Simulation summary

Crystal	Space group	System	Functional	Calculated band gap Eg [eV]	measured
cubic zirconium(III) nitride	-	biaxially strained by -2.25% in the (001) plane	PBEsol	0.00	unstrained ZrN (NaCl type, Fm-3m): band gap 0 eV (a metal, no gap)
rock-salt BaSe	Fm-3m	-1% uniaxial strain along [111]	PBE0	3.49	unstrained BaSe (NaCl structure, Fm-3m): band gap 3.42 eV (2 K, indirect, X-Gamma)
ordered CdTe0.25S0.75	#8	-	HSE06@PBE	1.20	-
antifluorite dilithium selenide	-	-	PBE0	4.88	-